fluorite-type tin dioxide by PET-OMAD-S (machine-learned potential) => energy relative to the rutile structure 226.8 meV/atom
β-cristobalite silica (I4̄2d) by non-SCC DFTB (tight binding) => energy relative to the rutile structure -163.1 meV/atom